DFT results

* tetragonal ZnAgAu₂(110) surface (space group P4/mmm, #123), slab thickness = 4.2 Å: DFT-PBEsol computed bandgap energy 0.0 eV
* orthorhombic Cu₅Ag(110) surface (space group Amm2, #38), slab thickness = 6.7 Å: BEEF-vdW electronic density of states near the Fermi level (within about 0.2 eV) 0.328 states/eV per atom
* monoclinic Ta₂Ti₂C₃(001) surface (space group C2/m, #12), slab thickness = 15.5 Å: DFT-HSE06 computed bandgap energy 0.0 eV
* tetragonal Rh₂LaB₂N (space group I4/mmm, #139), substitutional O impurity at the N site, 1 in every 5 substituted: MS-PBEl electronic density of states near the Fermi level (within about 0.4 eV) 0.179 states/eV per atom
* InNbO4 (space group P2/c), Mo substituting for Nb, 1 in 4: DFT-r2SCAN net magnetic moment of the simulation cell (spin only) 1 Bohr magnetons
* monoclinic Ga₃La(001) surface (space group C2/m, #12), slab thickness = 13.9 Å: HSEsol (remark: doubtful: it includes the strain energy of another functional's geometry) specific surface energy 1.1 J/m²
* monoclinic Pt₂NbSeS₂Te₃ (space group Cm, #8): DFT-HSE06 computed bandgap energy 0.0 eV
* tetragonal PaCl₄(001) surface (space group I4₁/amd, #141), slab thickness = 11.2 Å: DFT-r2SCAN valence band maximum below the vacuum level 5.0 eV
* rhombohedral InNaSe₂(11-20) surface (space group R-3m, #166), slab thickness = 7.9 Å: PBE0@PBE computed smallest valence-to-conduction band gap at the same k-point 3.315 eV
* Ti2Ni (space group I4/mmm), (110) surface, 12.6 Å film: MACE-MPA-0 (machine-learned potential) specific surface energy 1.8 J/m²
* triclinic Rh₅NbScZr₅ (space group P1, #1), far configuration: DFT-HSE06 electronic density of states near the Fermi level (within about 0.4 eV) 0.490 states/eV per atom
* tetragonal Ti₂C (space group I4₁/amd, #141), substitutional Fe impurity at the Ti site, 1 in every 16 substituted: DFT-HSE06 electronic density of states near the Fermi level (within about 0.4 eV) 0.358 states/eV per atom, spin polarization ratio near the Fermi energy 12.18 %, net magnetic moment of the simulation cell (spin only) 3.475 Bohr magnetons, largest local magnetic moment (spin contribution) 3.043 Bohr magnetons
* rhombohedral WV₆O₁₂(11-20) surface (space group R-3, #148), slab thickness = 8.9 Å: DFT-HSE06 electron affinity 2.7 eV
* orthorhombic RuNbP (space group Pnma, #62): DFT-PBEsol electronic density of states near the Fermi level (within about 0.4 eV) 0.428 states/eV per atom
* orthorhombic Al₂GaCuIr₂Ti₃ (space group Amm2, #38): PET-MAD-S 1.6 (machine-learned potential) Hill shear modulus 85.42 GPa, Young's modulus E in the Hill approximation 215.3 GPa, Poisson's ratio (Voigt–Reuss–Hill average) 0.260, aggregate compressional wave velocity V_P 5.458 km s⁻¹, polycrystalline transverse sound velocity 3.106 km s⁻¹, Debye temperature (elastic) 417.7 K
* monoclinic B₆P₅As (space group Cm, #8), neutral interstitial As, 24 atoms per supercell, pure elements as reference: MACE-MPA-0 (machine-learned potential) ΔE_f 7.1 eV